Simulation summary

a free-standing (010) film of 6 cation layers cut from polar orthorhombic (Pca21) HfO2, polar axis c, with 2 HCl taken up on each face per 26 Å² cell / r²SCAN+rVV10 (remark: not checked against measurements; sensitive to the arrangement of H; the k-mesh can miss a band edge) / bulk-referenced electron affinity (average of the two surfaces): 3.75 eV